Computed values

HSE06 predicts that trigonal Sc3Pt2Ag3 (No. 157) has a density of states within about 0.4 eV of the Fermi level of 0.489 states/eV per atom.

r²SCAN+SOC predicts that substitutional As on the S site (next to 1 Mg and 3 Ti) in rhombohedral Mg2ScTi3S8 (No. 166) (substituted fraction x = 1/16) (remark: doubtful: the average over energy may be far from the value at the Fermi level itself, and can even change the other way) has a density of states within about 0.4 eV of the Fermi level of 0.639 states/eV per atom.

SOGGA gives a neutral Si monovacancy (next to 2 Hf, 1 Mo, 9 Si and 2 W) in orthorhombic HfWMo2Si8 (No. 65) (simulation box of 24 atoms) (remark: doubtful: a label or description may not fit the structure that was computed) a density of states within about 0.4 eV of the Fermi level of 0.379 states/eV per atom.

HSE06+D3(BJ) gives TaSe2 (P-6m2) a density of states within about 0.4 eV of the Fermi level of 0.550 states/eV per atom.

HISS predicts that LaRuNAs (P4/nmm) has a density of states within about 0.4 eV of the Fermi level of 0.248 states/eV per atom.

PBEsol predicts that a neutral Bi self-interstitial in orthorhombic AgCuBiO4 (No. 74) (simulation box of 28 atoms) has a density of states within about 0.4 eV of the Fermi level of 0.350 states/eV per atom, a net spin moment of the cell of 0.000 μB and a largest spin moment on one atom of 0.000 μB.

r2SCAN gives rhombohedral ordered Sn0.1Si0.4Ge0.5 (No. 160) a density of states within about 0.4 eV of the Fermi level of 0.054 states/eV per atom.

r²SCAN+SOC gives neutral Bi on the Hf site in orthorhombic HfTiBi (No. 62) (simulation box of 24 atoms) a density of states within about 0.4 eV of the Fermi level of 0.739 states/eV per atom.

mBEEF gives substitutional Hg on the In site (next to 1 As and 5 Sb) in monoclinic In7As3Sb4 (No. 12) (substituted fraction x = 1/21) a density of states within about 0.4 eV of the Fermi level of 0.506 states/eV per atom.

PBEsol gives cubic MgTi4O8 (No. 216) a density of states within about 0.4 eV of the Fermi level of 0.358 states/eV per atom.

BEEF-vdW gives substitutional Au on the Pd site (site 1 of 4) in trigonal CoPdNi (No. 156) (doped with 25% gold) a density of states within about 0.4 eV of the Fermi level of 1.221 states/eV per atom, a spin polarisation near the Fermi level of -65.27 % and a largest spin moment on one atom of 1.820 μB.

PBEsol gives substitutional Ag on the Ni site in monoclinic Fe2Co3Pt2Ni (No. 5) (substituted fraction x = 1/4) a density of states within about 0.4 eV of the Fermi level of 0.989 states/eV per atom, a spin polarisation near the Fermi level of -41.44 %, a net spin moment of the cell of 47.07 μB and a largest spin moment on one atom of 2.865 μB.

HSE06 predicts that a neutral Mo-on-W antisite in TaW2Mo5 (I4/mmm) (32-atom cell) has a density of states within about 0.4 eV of the Fermi level of 0.386 states/eV per atom.

v2-sregTM gives orthorhombic Sr3Ag9Zn2 (No. 71) a density of states within about 0.4 eV of the Fermi level of 0.392 states/eV per atom.

r²SCAN+rVV10 predicts that a neutral Ni vacancy in Pd3NiSe4 (P42/m) (32-atom cell) (remark: doubtful: the average over energy may be far from the value at the Fermi level itself, and can even change the other way) has a density of states within about 0.4 eV of the Fermi level of 0.405 states/eV per atom.

r2SCAN predicts that tetragonal Hf4CuGa (No. 124) has a density of states within about 0.4 eV of the Fermi level of 1.052 states/eV per atom.